We ran r2SCAN meta-GGA on Hf2Sc13 [P-1, #2] and found that its nearest neighbours (Sc–Hf) is 2.87 Å and its nearest neighbours (Sc–Sc) is 2.91 Å. When Ni3BrCl7 [Cm, #8] is calculated with r2SCAN+U+rVV10, the nearest neighbours (Ni–Cl) is 2.26 Å and the nearest neighbours (Ni–Br) is 2.52 Å. We ran r2SCAN meta-GGA on WTa6Ti2 [P-3m1, #164] and found that its nearest neighbours (Ta–Ta) is 2.79 Å, its nearest neighbours (Ta–W) is 2.81 Å and its nearest neighbours (Ti–Ta) is 2.81 Å. We ran r2SCAN meta-GGA on ZnIrRhHf [F-43m, #216] and found that its nearest neighbours (Hf–Ir) is 2.71 Å and its nearest neighbours (Rh–Zn) is 2.71 Å. We ran r2SCAN meta-GGA on GaCoSc4 [C2/c, #15] and found that its nearest neighbours (Sc–Co) is 2.63 Å and its nearest neighbours (Sc–Ga) is 2.90 Å. When Rh5Tb8C12 [C2/m, #12] is calculated with r2SCAN meta-GGA, the nearest neighbours (C–C) is 1.29 Å, the nearest neighbours (Rh–C) is 1.95 Å and the nearest neighbours (Tb–C) is 2.36 Å. When Co2FeScSb2 [Pmn21, #31] is calculated with r2SCAN meta-GGA, the nearest neighbours (Fe–Co) is 2.42 Å, the nearest neighbours (Co–Sb) is 2.48 Å and the nearest neighbours (Sc–Co) is 2.59 Å. When ZnY2O4 [Fd-3m, #227] is calculated with r2SCAN meta-GGA, the nearest neighbours (Zn–O) is 2.09 Å and the nearest neighbours (Y–O) is 2.27 Å.